compound; case; method; remark; result
amorphous InGaZnO4; "O atom (bonded to 3 In; 3.10 Å from the defect) at an O vacancy holding one H (charge -1; as H on metal; the missing O was bonded to 3 In and 1 Zn; nearest metals In at 2.1 Å, Zn at 2.3 Å, In at 2.5 Å, In at 2.8 Å and Ga at 3.0 Å)"; HSE06 on r2SCAN geometries; "such values missed their lab check; a learned potential made the glass; it may ionize in a larger cell; metals trap two of the electrons, and in HSE06 such forms are almost never as stable as charge +1; includes a lasting rearrangement of the glass"; quadrupole coupling C_Q of ¹⁷O 6.47 MHz
gas-phase dissociative ionization e⁻ + MoO2Me → Mo(O)Me + O⁺ + 2 e⁻; -; r2SCAN-D4//ωB97X-D3(BJ); not checked against measurements; thermochemical threshold energy at 0 K 20.45 eV
gas-phase electron-impact dissociative ionization SnCl2(NH2) + e⁻ → NH2⁺ + SnCl2 + 2e⁻; -; CCSD(T)//ωB97X-D3(BJ); not checked against measurements; thermochemical threshold energy at 0 K 12.36 eV
surface dissociation step CH3O* + * → CH3* + O* on Al/Ir-terminated IrAl(110); -; harmonic transition-state theory on rev-vdW-DF2; this method missed its lab check on barriers; "log10 of the forward rate constant in s⁻¹ (200 °C) -2.1; log10 of the forward rate constant in s⁻¹ (300 °C) 0.6; log10 of the forward rate constant in s⁻¹ (400 °C) 2.6; log10 of the backward rate constant in s⁻¹ (300 °C, per site at unit coverages) -3.0"